First-principles data

Within rev-vdW-DF2, the band of the in-plane vibration of H bonded to three Ru (the lower in wavenumber of 2 such; one mode per cell) at the reacting site after the step N2H4 → NHNH2* + H* (N2H4 dissociates at a bond to H) on bare Ru(0001) (1.0 nm² cell) (remark: such values missed their lab check in r2SCAN+rVV10; the product may have lower forms) is found to have a harmonic frequency of 753 cm-1.
As on Si's site next to C on O's site in alpha-quartz SiO2 (P3221) (charge -1, atom: Si with 3 O at 1.62 to 1.66 Å and 1 C at 1.77 Å, 1.7 Å from the defect) was studied in r²SCAN ΔSCF (remark: such values missed their lab check; the frozen core may make Si's shifts 10 to 20% too large), where its ΔBE(Si 2p) vs. defect-free bulk equals -2.32 eV, its Si 2p initial-state CLS vs. defect-free bulk equals -1.85 eV and its screening contribution to the Si 2p binding-energy shift with respect to the pristine crystal equals -0.47 eV.
Within PBEsol on HSE06 geometries, the (F(O)–H(i)) defect complex in monoclinic hafnium oxide (charge +1, spin 1/2, on the O site with 3 Hf at a mean 2.08 Å, about C1 symmetry, nucleus: Hf with 7 O at 2.10 to 2.23 Å and 1 H at 2.34 Å, with the most spin) (remark: hardly checked against measurements for such a metal; this charge is never the stable one; the orbital term is left out, and may be large; the isotropic part lacks core polarization) is found to have an isotropic component of the ¹⁷⁷Hf hyperfine tensor of 7.64 MHz and a dipolar ¹⁷⁷Hf hyperfine coupling constant T (A∥ = a_iso + 2T) of 6.41 MHz.
Within ωB97M-V//ωB97X-D3(BJ), gaseous Se(NH2)(OiPr) (name: amido(isopropoxo)selenium) is found to have a Se 4p AO contribution to the ionized MO (vertical ionization) of 86 %, an O 2p AO contribution to the ionized MO (vertical ionization) of 7 % and a r_rms (ionized orbital, vertical ionization) of 1.5 angstrom.
The reaction O-H* + Hf(NMe2)4 → O-Hf(NMe2)3* + HNMe2 (first ligand exchange) on hydroxylated MgO(111), with 13.1 bridging OH per nm² (0.91 nm² cell) was studied in RPBE//r²SCAN+rVV10 (remark: r2SCAN+rVV10 missed its lab check on barriers; crowded by its periodic images), where its surface reaction barrier from the adsorbed reactant, E_act equals 0.42 eV, its ΔE‡ measured from the infinitely separated reactants equals 1.91 eV and its activation energy of the reverse reaction starting from the adsorbed products equals 0.93 eV.
the aqueous species WO2(C4H4O6)(OH)⁻ (octahedral, singlet, ligand bound by 1 alcohol O and 2 carboxyl O, protonated at alcohol O and carboxyl O; ligand, in any protonation state: L-tartrate) was studied in B3LYP-D4/C-PCM with 12 explicit outer waters, where its mean bond length from W to the ligand's alcohol O equals 1.958 Å, its mean coordination bond length ⟨W–O(carboxyl)⟩ equals 2.333 angstrom, its average W–O(oxo) bond length equals 1.750 angstrom, its mean W–O(hydroxo) distance equals 1.903 angstrom, its count of donated hydrogen bonds to outer-sphere water equals 3 and its number of solute–outer water hydrogen bonds with the solute as acceptor equals 8.
Within CCSD(T)//ωB97X-D3(BJ), gaseous MoClBr (name: bromochloromolybdenum) (remark: not checked against measurements) is found to have an ionisation energy (vertical) of 8.65 eV, an adiabatic ionisation energy of 8.52 eV, a vertical electron affinity of 1.86 eV, an adiabatic electron affinity of 2.57 eV and a first VDE of the corresponding monoanion of 2.82 eV.
Within r²SCAN+rVV10, single Mg atom on freestanding InSe monolayer with one Se vacancy in the top Se layer (in its adsorbed configuration, reached from the upper face) (remark: this method missed its lab check) is found to have a z (mid-plane of the sheet = 0) of 3.00 angstrom.
Within r²SCAN+rVV10, polar orthorhombic Hf0.5Zr0.5O2 (space group Pca2_1) with 6.25% of the cations replaced by Lu and 6.25% by Ta (no applied stress, Hf14Zr14Lu2Ta2O64 quasirandom supercell (one configuration), homogeneous reversal via polar-spacer layer interchange) (remark: this method missed its lab check; another path to the same state is lower; real films switch at far lower fields) is found to have an ideal coercive field from the steepest point of the switching energy profile, forward of 15.0 MV/cm and an intrinsic coercive field for backward switching, from the steepest slope of the energy path of 15.2 MV/cm.
Within DFT-r2SCAN, the (Ag(Zn)–H(i)) defect complex in ZnO (zinc oxide) (charge 0, Cs symmetry, local vibrational mode: the 3rd highest of 4, a bend or wag of H across its bond to O) is found to have a harmonic vibrational frequency of 720 cm-1 and a ¹⁸O-labelled mode wavenumber in the harmonic approximation (label replacing one ¹⁶O at 0.98 Å from the H of the defect) of 716 cm-1.
An In atom (bonded to 3 As at 2.67 to 2.72 Å and 1 In at 3.08 Å; 2.2 Å from the defect's centre; 6.1 Å into the In0.5Ga0.5As from the interface) at an As vacancy (charge +1; 4.8 Å into the In0.5Ga0.5As from the interface) in a stack of Al2O3 on In0.5Ga0.5As(001) (cation-term.) was studied in r²SCAN ΔSCF on HSE06 geometries (remark: atoms' shifts narrowly missed their lab check; one small model of the interface; the alloy is an ordered stand-in), where its In 3d CLS vs. the same atom with the defect absent equals 0.17 eV.
A surface O atom (bonded to 5 Al; 2.1 Å below the adsorbate-free surface's top heavy atom; one of 3 alike) beside the adsorbed product of the step SiMe2(NMe2)2 → SiMe2(NMe2)* + NMe2* on clean α-Al2O3(0001) (surface coverage 0.73 nm⁻²) was studied in PBEsol ΔSCF on r²SCAN+rVV10 geometries (remark: its lab check passed, but had no case like this; the product may have lower forms), where its O 1s BE (vs. E_vac of the adsorbate-free surface, one-point calibration to experiment) equals 535.98 eV and its XPS chemical shift of O 1s from the substrate component equals 0.52 eV.
atomic F adsorbed on Si0.5Ge0.5(100)-(2×1), with one H on each dimer atom (coverage of 0.82 nm⁻²) was studied in r²SCAN+rVV10 (remark: not checked against measurements; one random arrangement of the alloy; a bond of the surface opens), where its energy of adsorption, negative when adsorption is favorable equals -3.92 eV and its E_ads (vs. ½ F2) equals -3.06 eV.
A Cl atom (in Cl3Hf; bonded to Hf, and to Pt of the surface) of the adsorbed product of the step HfCl4 → HfCl3* + Cl* on clean Pt(111) surface (surface coverage 0.94 nm⁻²) was studied in r²SCAN+rVV10 (remark: the program warned about the relaxation's electronic state; the product may have lower forms), where its internuclear distance of the chlorine-hafnium bond equals 2.44 angstrom, its chlorine–platinum bond distance to the surface equals 2.64 angstrom and its Δz above the uppermost heavy atom of the adsorbate-free surface equals 2.6 angstrom.
Within HSE06-D3//r²SCAN+rVV10, RuCp2 adsorbed on hydroxylated bixbyite In2O3(111), with 3.4 bridging OH per nm² (adsorbed without dissociation, 0.56/nm²) (remark: not checked against measurements) is found to have an energy of adsorption, negative when adsorption is favorable of -1.02 eV.
gaseous ZnHI⁻ (doublet, anion of: hydridoiodozinc) was studied in ωB97X-D3(BJ), where its harmonic vibrational wavenumber (mode 1 of 3, in increasing order) equals 163 cm-1, its harmonic vibrational wavenumber (mode 2 of 3, in increasing order) equals 427 cm-1 and its harmonic vibrational wavenumber (mode 3 of 3, in increasing order) equals 1522 cm-1.
The W(Nb) defect in Nb2N (diniobium nitride) (P-31m) was studied in DFT-r2SCAN (remark: not checked against measurements), where its E_sol(W), μ_W = E_bulk(W), μ_Nb = E_bulk(Nb) equals 1.38 eV.
A Zn atom (bonded to 4 O; to 5 O without the defect; 3.66 Å from the defect) at an O vacancy (charge 0; the missing O was bonded to 1 In, 1 Ga and 1 Zn; nearest metals Ga at 1.5 Å, In at 1.9 Å, Zn at 3.0 Å, Zn at 3.4 Å and Zn at 3.7 Å) in a-InGaZnO4 (low density, 5.24 g/cc) was studied in DFT-r2SCAN (remark: such values missed their lab check; a learned potential made the glass), where its ⁶⁷Zn NMR quadrupolar coupling parameter C_Q equals -20.6 MHz and its quadrupolar asymmetry equals 0.70.
a vacancy of Pd in free-standing monolayer PdS2 (pentagonal) was studied in rev-vdW-DF2 (remark: such values missed their lab check), where its double acceptor level (−/2−) above E_v equals 2.01 eV, its double acceptor level (−/2−) below E_c equals -0.72 eV and its CTL (-1/-2) w.r.t. vacuum equals -3.77 eV.
the reaction 20 Mo(s) + Mo(PF3)6(g) → 6 Mo3P(s) + 3 MoF6(g) was studied in r²SCAN+rVV10//rev-vdW-DF2 (remark: this method missed its lab check, putting depositions too far uphill), where its ΔE_el for the reaction equals -1.53 eV, its Gibbs free energy change at 200 °C for gaseous reactants and products each at 1 bar equals -3.32 eV, its Gibbs free energy change at 300 °C for gaseous reactants and products each at 1 bar equals -3.62 eV and its Gibbs free energy change at 400 °C for gaseous reactants and products each at 1 bar equals -3.93 eV.
Cu self-diffusion along the coincidence interface of Cu(111) with Al-terminated α-Al2O3(0001) (lattices matched 13:4 by surface cells, in-plane rotation 13.9°, Al2O3 lattice strained to fit by -4.2% and -4.2%) was studied in RPBE (remark: the same calculation in r2SCAN missed its lab check; an idealized interface; the cell's two interfaces act on each other across the thin layer), where its migration activation energy of Cu monovacancies along [-101] equals 1.09 eV and its migration activation energy of Cu monovacancies along [1-21] equals 1.09 eV.
F on O's site in amorphous In-Ga oxide (In:Ga = 1:2) (at an O site originally bonded to Ga at 1.83 Å, In at 2.06 Å, In at 2.15 Å) was studied in DD-PBE0 (remark: a learned potential made the glass; not checked against measurements; one site in one model), where its energy of reaction of ½F2 with the oxygen vacancy of charge 0 to give a filled site of charge +1 (Fermi level at the bottom of the conduction band, negative if energetically favourable) equals -3.00 eV and its energy of reaction of ½F2 with the oxygen vacancy of charge +2 to give a filled site of charge +1 (Fermi level at the bottom of the conduction band, negative if energetically favourable) equals -4.21 eV.
CH3N adsorbed on Mo(321) was studied in rev-vdW-DF2, where its closest N(ads)–Mo(surf) contact equals 2.05 angstrom, its C–H bond distance in the adsorbate equals 1.10 angstrom and its C–N bond distance in the adsorbate equals 1.47 angstrom.
Within LC-ωPBE-D3(BJ)/SMD//B3LYP-D4, H3PO4-mediated Si–N bond breaking with H3O⁺ participation in the SiF3-NHSiH3 cluster model of SiN_x in aqueous media (3 extra explicit H2O, [preassociated etchant] = 1 M, associative mechanism) (remark: this method missed its lab check) is found to have a Gibbs free energy of the reactant complex relative to the separated reactants at 25 °C of 27.9 kJ mol⁻¹, a Gibbs energy change from the separated reactants to the first intermediate (adduct) at 25 °C of 11.9 kJ mol⁻¹, a ΔG of TS2 vs. separated reactants (H transfer, 25 °C) of 23.4 kJ mol⁻¹, a second-intermediate free energy referenced to the free reactants (adduct, 25 °C) of -18.3 kJ mol⁻¹, a ΔG(TS3) vs. separated reactants (Si–O formation, H transfer, 25 °C) of -8.0 kJ mol⁻¹ and an Int3 adduct free energy vs. free reactants (25 °C) of -45.7 kJ mol⁻¹.
Within DFT-r2SCAN, the W-terminated WC-type WC(0001) / fcc Ir(111) junction (layers listed bottom to top, 12:13 commensurate supercell, up to 1.5% strain, close-packed directions misaligned by 16° between successive crystals) (remark: an idealized interface) is found to have an interlayer spacing (between the lower WC and the upper Ir) of 2.11 Å, a shortest C–Ir bond length across the WC(bottom)/Ir(top) interface of 3.48 angstrom and a shortest W–Ir bond length across the WC(bottom)/Ir(top) interface of 2.64 angstrom.
Within r²SCAN+rVV10, a ferroelectric o-phase (Pca21) Hf0.5Zr0.5O2 (111) layer between two grounded Ru (0001) contacts (film thickness 6 cation planes, ordered cation arrangement, misfit strain taken up by hcp Ru, sharp interfaces, no domain walls, P measured from cubic fluorite, N-rich upper interface (+1/2 per outermost cation), P toward the upper interface) (remark: not checked against measurements) is found to have an out-of-plane polarisation at the film centre normalised to the bulk value of 116 %.
Within DFT-r2SCAN, V_O plus 2 N replacing 2 neighboring O, near the a-HfO2/a-In2O3 heterointerface (0.0 Å into the a-HfO2 from interface 1) (remark: one site in one model; one charge is only metastable; the defect moves or rebonds away from this site; includes a wider rearrangement of the stack; the same calculation in HSE06 missed its lab check) is found to have a +3/+2 trap level above the valence band edge of amorphous In2O3 of 1.62 eV, a +2/+1 trap level above the valence band edge of amorphous In2O3 of 2.14 eV, a +2/0 trap level above the valence band edge of amorphous In2O3 of 1.70 eV and a +1/0 trap level above the valence band edge of amorphous In2O3 of 1.26 eV.
An In atom (with a share of the trapped electrons; neighbours O at 2.18, 2.21, 2.21, 2.34 and 2.36 Å; nearest metal In at 2.90 Å; 2.64 Å from the defect) at interstitial H (charge -1; as a hydroxyl; nearest metals In at 2.6 Å, In at 2.6 Å, Zn at 2.7 Å, Zn at 2.8 Å and Zn at 3.0 Å) in a-In–Ga–Zn–O with cation ratio In:Ga:Zn = 2:1:2 was studied in DFT-r2SCAN (remark: not checked against measurements; a learned potential made the glass; it may ionize in a larger cell; metals trap two of the electrons, and in HSE06 such forms are almost never as stable as charge +1; includes a lasting rearrangement of the glass; without the cell's charged background, about 0.2 eV higher per unit of positive charge; with the core hole its sign may differ), where its initial-state In 1s core-level shift (CLS) from the mean In binding energy in the defect-free film equals 0.06 eV and its initial-state chemical shift of the In 1s XPS binding energy from the same atom's defect-free value equals 0.14 eV.
Within ωB97X-D3(BJ), gaseous SnCl(NMe2)2 (name: chlorobis(dimethylamido)tin) is found to have a zero-point energy of 4.485 eV.
Hf in place of one Al atom 2.8 Å below the Al-terminated RuAl(100) surface was studied in RPBE on rescaled rev-vdW-DF2 geometries (remark: the same calculation in rev-vdW-DF2 missed its lab check on pure metals), where its ΔE_sub (Hf from Hf(s), Al to Al(s)) equals -0.26 eV and its segregation energy ΔE_seg referenced to a like site 5.8 Å beneath the surface (negative values favour this site) equals 0.11 eV.
Within ωB97M-V//ωB97X-D3(BJ), the gas-phase ionizing electron–ZrCl3(OCH2CF3) collision yielding Cl + ZrCl2(OCH2CF3)⁺ + 2e with the ion in a rearranged structure (remark: not checked against measurements) is found to have a thermochemical threshold E_th(0 K) of 11.79 eV.
a single Co adatom on monolayer WSe2 was studied in r²SCAN+rVV10 (remark: this method missed its lab check on barriers; assumes that the spin changes freely along the path), where its hopping diffusion barrier E_hop along the lowest-barrier direction equals 0.594 eV.